First-principles data

* an extra Ag atom in amorphous silicon oxycarbide with 9% C and no H, charge +1, Fermi level at mid-gap, mean over cells' lowest sites: DD-PBE0 on r2SCAN geometries (remark: not checked against measurements; the glass is a bond-switching model) incorporation energy relative to an isolated Ag atom -1.03 eV
* NbAl3 (I4/mmm), Mo on Al's site, the lowest of the inequivalent sites: DFT-r2SCAN (remark: not checked against measurements) dissolution energy of Mo with elemental bulk Mo and Al as reference states 2.10 eV